A neutral vacant zinc site (site 1 of 2) in ordered Hg0.5Zn0.5Se (space group P1, No. 1) (32 atoms per supercell, pure elements as reference) was studied in PET-OMAD-S (machine-learned potential), where its formation energy equals 2.7 eV.
Neutral interstitial magnesium in Cd2MgO5Zn2 (space group Cm, No. 8) (30 atoms per supercell, pure elements as reference) was studied in r2SCAN, where its formation energy equals -0.1 eV.
Within PET-OMat-S (machine-learned potential), a neutral vacant carbon site (site 2 of 4) in C7GeSi8 (space group Amm2, No. 38) (32 atoms per supercell, pure elements as reference) is found to have a formation energy of 3.9 eV.
Neutral interstitial magnesium in AlCaMgZn2 (space group I-4m2, No. 119) (25 atoms per supercell, pure elements as reference) was studied in r2SCAN, where its formation energy equals 2.0 eV.
Within PET-OMat-S (machine-learned potential), neutral interstitial strontium in Pd4Sb4Sr3 (space group Pmmm, No. 47) (33 atoms per supercell, pure elements as reference) is found to have a formation energy of 1.0 eV.
Within PBEsol, neutral lithium in an interstitial position in ordered Mg0.125Zn0.875O (space group I-42m, No. 121) (32 atoms per supercell, pure elements as reference) is found to have a formation energy of -0.4 eV.
A neutral vacant iron site in Ba3Fe2MgO9 (space group P-3m1, No. 164) (30 atoms per supercell, pure elements as reference) was studied in PBEsol, where its formation energy equals 9.0 eV.
Within LDA, a neutral vacant carbon site in C2GaMgV4 (space group P-6m2, No. 187) (32 atoms per supercell, pure elements as reference) (remark: doubtful: it includes the strain energy of another functional's geometry) is found to have a formation energy of 3.4 eV.